Simulation summary

At the r2SCAN meta-GGA level, YbNiIr in Imma shows a principal component of the electric field gradient at the nickel site of -1.40 ×10²¹ V/m², an EFG asymmetry (Ni) of 0.49, an absolute value of eQV_zz/h at the nickel nucleus of 5.49 MHz and a highest zero-field quadrupole resonance frequency of the Ni nuclei of 2.85 MHz. According to r2SCAN meta-GGA, VNi2Cu in P4/mmm has a principal component of the electric field gradient at the vanadium site of 0.72 ×10²¹ V/m², an EFG asymmetry (V) of 0.00, an absolute value of eQV_zz/h at the vanadium nucleus of 0.908 MHz, a highest zero-field quadrupole resonance frequency of the V nuclei of 0.195 MHz, a principal component of the electric field gradient at the nickel site of 1.00 ×10²¹ V/m² and an EFG asymmetry (Ni) of 0.00.